Al diffusion along the Σ13 (320)[001] symmetric tilt grain boundary in fcc Cu by DFT (PBEsol) (remark: the same calculation in r2SCAN missed its lab check) → migration energy of the Al–vacancy pair on Cu sites along [001] 0.76 eV, migration energy of the Al–vacancy pair on Cu sites along [2-30] 1.39 eV, migration energy of the Al interstitial or interstitialcy along [001] 1.02 eV, migration energy of the Al interstitial or interstitialcy along [2-30] 1.57 eV